First-principles data

Within transition-state theory with Eckart tunneling on PBE0-D3(BJ)//ωB97X-D3(BJ), Cu(acac)2(g) + NH2(g) → Cu(CH3C(O)CHC(CH2)O)(acac)(g) + NH3(g) (acac: acetylacetonate) (remark: not checked against measurements) is found to have a log10 of the rate constant in cm³ molecule⁻¹ s⁻¹ (100 °C, high-pressure limit) of -14.3, a log10 of the rate constant in cm³ molecule⁻¹ s⁻¹ (200 °C, high-pressure limit) of -14.0, a log10 of the rate constant in cm³ molecule⁻¹ s⁻¹ (300 °C, high-pressure limit) of -13.8 and a log10 of the rate constant in cm³ molecule⁻¹ s⁻¹ (400 °C, high-pressure limit) of -13.6.
Within transition-state theory with Eckart tunneling on PBE0-D3(BJ)//ωB97X-D3(BJ), the gas-phase protolysis Al(CH3CH(CH3)O)(CH3)Cl + HCl → Al(CH3CH(CH3)O)Cl2 + CH4 (remark: the same calculation in ωB97M-V missed its lab check on rates) is found to have a log10 of the rate constant in cm³ molecule⁻¹ s⁻¹ (100 °C, high-pressure limit) of -14.2, a log10 of the rate constant in cm³ molecule⁻¹ s⁻¹ (200 °C, high-pressure limit) of -14.0, a log10 of the rate constant in cm³ molecule⁻¹ s⁻¹ (300 °C, high-pressure limit) of -13.9 and a log10 of the rate constant in cm³ molecule⁻¹ s⁻¹ (400 °C, high-pressure limit) of -13.8.